dissociative attachment process e + CFClI2 → Cl + CFI2⁻ in the gas phase
functional: ωB97M-V//ωB97X-D3(BJ)
remark: not checked against measurements
thermochemical onset at 0 K: 0.70 eV

F-atom loss on electron ionization of gaseous (CF3)2C=CH2 (products: CF3C(CF2)CH2⁺ + F + 2 e⁻), parent molecule: hexafluoroisobutene
functional: B2GP-PLYP-D3(BJ)//ωB97X-D3(BJ)
remark: this method's mean absolute error is over its lab check's limit
thermochemical onset at 0 K: 12.88 eV

EI fragmentation CF3CH2CF3 + e⁻ → [CF3]⁺ + CF3CH2 + 2e⁻ (gas phase), parent molecule: 1,1,1,3,3,3-hexafluoropropane
functional: CCSD(T)//ωB97X-D3(BJ)
thermochemical onset at 0 K: 13.25 eV

electron-induced loss of a singly charged fluorine cation from gas-phase SiHF2Br leaving neutral SiHFBr and 2 free electrons
functional: ωB97M-V//ωB97X-D3(BJ)
remark: not checked against measurements
thermochemical onset at 0 K: 24.20 eV

gas-phase DEA reaction GeH(OH)2 + e⁻ → Ge(OH)2 + H⁻
functional: r2SCAN-D4//ωB97X-D3(BJ)
remark: not checked against measurements
thermochemical onset at 0 K: 0.52 eV

gas-phase dissociative ionization e⁻ + Ru(allyl)(cod) → Ru(cod) + allyl⁺ + 2 e⁻, cod: 1,5-cyclooctadiene
functional: ωB97M-V//ωB97X-D3(BJ)
remark: not checked against measurements
thermochemical onset at 0 K: 10.82 eV

gas-phase dissociative electron attachment e⁻ + GaMe2F → GaMe2⁻ + F
functional: CCSD(T)//ωB97X-D3(BJ)
remark: not checked against measurements
thermochemical onset at 0 K: 4.85 eV

gas-phase dissociative ionization e⁻ + C3F8 → i-C3F7 + F⁺ + 2 e⁻, parent molecule: octafluoropropane
functional: r2SCAN-D4//ωB97X-D3(BJ)
thermochemical onset at 0 K: 22.35 eV

gas-phase dissociative electron attachment e⁻ + Si(vinyl)Cl3 → Si(vinyl)Cl2⁻ + Cl
functional: B2GP-PLYP-D3(BJ)//ωB97X-D3(BJ)
remark: not checked against measurements
thermochemical onset at 0 K: 2.44 eV

gas-phase DEA channel MoF4(NH2) + e⁻ → MoF4⁻ + NH2
functional: B2GP-PLYP-D3(BJ)//ωB97X-D3(BJ)
remark: not checked against measurements
thermochemical onset at 0 K: 0.66 eV

gas-phase DEA channel Ni(CO)(PH3) + e⁻ → Ni(CO)⁻ + PH3
functional: CCSD(T)//ωB97X-D3(BJ)
remark: not checked against measurements; some of this molecule's thresholds have a large triples correction
thermochemical onset at 0 K: 0.85 eV

gas-phase ion-pair formation e⁻ + TaCl5(NCMe) → TaCl5⁻ + MeCN⁺ + e⁻, NCMe: acetonitrile
functional: ωB97M-V//ωB97X-D3(BJ)
remark: not checked against measurements
thermochemical onset at 0 K: 9.99 eV

electron-induced loss of a singly charged hydrogen cation from gas-phase MoH3 leaving neutral MoH2 and 2 free electrons
functional: r2SCAN-D4//ωB97X-D3(BJ)
remark: not checked against measurements
thermochemical onset at 0 K: 16.04 eV

the gas-phase dissociative electron attachment e⁻ + AsF3 → AsF2⁻ + F
functional: CCSD(T)//ωB97X-D3(BJ)
remark: not checked against measurements
thermochemical onset at 0 K: 3.89 eV

gas-phase dissociative electron attachment e⁻ + Si(NH2)(OMe) → Si(OMe) + NH2⁻
functional: CCSD(T)//ωB97X-D3(BJ)
remark: not checked against measurements
thermochemical onset at 0 K: 3.72 eV

the gas-phase dissociative electron attachment e⁻ + V(OH)4 → V(OH)3⁻ + OH
functional: r2SCAN-D4//ωB97X-D3(BJ)
remark: not checked against measurements
thermochemical onset at 0 K: 3.43 eV

gas-phase EI fragmentation MoO2I2 + e⁻ → [MoOI2]⁺ + O + 2e⁻
functional: r2SCAN-D4//ωB97X-D3(BJ)
remark: not checked against measurements
thermochemical onset at 0 K: 14.72 eV

gas-phase dissociative ionization e⁻ + SiH3(CH2tBu) → SiH2(CH2tBu) + H⁺ + 2 e⁻
functional: PBE0-D3(BJ)//ωB97X-D3(BJ)
remark: not checked against measurements
thermochemical onset at 0 K: 17.34 eV

the gas-phase dissociative electron attachment e⁻ + BMe2(CH2tBu) → BMe(CH2tBu) + CH3⁻
functional: B2GP-PLYP-D3(BJ)//ωB97X-D3(BJ)
remark: not checked against measurements
thermochemical onset at 0 K: 4.25 eV

gas-phase dissociative electron attachment e⁻ + Me2C=CH2 → CH3CCH2⁻ + CH3, parent molecule: isobutene
functional: PBE0-D3(BJ)//ωB97X-D3(BJ)
remark: not checked against measurements
thermochemical onset at 0 K: 3.64 eV

electron-induced loss of a singly charged iodine cation from gas-phase SiCl2I2 leaving neutral SiCl2I and 2 free electrons
functional: r2SCAN-D4//ωB97X-D3(BJ)
remark: not checked against measurements
thermochemical onset at 0 K: 13.24 eV

gas-phase DEA reaction SiCl2(OSiH3) + e⁻ → SiCl(OSiH3) + Cl⁻
functional: PBE0-D3(BJ)//ωB97X-D3(BJ)
remark: not checked against measurements
thermochemical onset at 0 K: -0.59 eV

gas-phase DEA reaction RuOCl4 + e⁻ → RuCl4 + O⁻
functional: CCSD(T)//ωB97X-D3(BJ)
remark: not checked against measurements; some of this molecule's thresholds have a large triples correction; a ground state's spin is unsure
thermochemical onset at 0 K: 2.10 eV

gas-phase ion-pair formation e⁻ + AsCl2(OEt) → AsCl2⁻ + OEt⁺ (rearranged) + e⁻
functional: PBE0-D3(BJ)//ωB97X-D3(BJ)
remark: not checked against measurements; a ground state's spin is unsure
thermochemical onset at 0 K: 7.74 eV